First-principles data

## Si(100)-(2×1):H (one H per dimer atom), reaction Si-H* + Si(NMe2)4 → Si-Si(NMe2)3* + HNMe2 (ligand exchange on a hydrogen-ended surface), cell area 1.18 nm²
r2SCAN+rVV10 results
length of the new Si-Si bond in the product: 2.38 Å